Calculated properties

RPBE run on AsGaIn≡As• centre near the interface of Al2O3 on As-terminated In0.5Ga0.5As(001), 1.4 Å into the In0.5Ga0.5As from interface 2, the lower As-terminated (001) face of In0.5Ga0.5As against Al2O3, total charge 0, reaction: among the atoms of As• + H2S, a step that forms As-S (remark: one path at one site in one model; a more direct path may be much lower; a doubtful saddle; no saddle lies above both ends; not checked against measurements) finished: ΔETS vs. DB⁰ + H2S(g) = 0.86 eV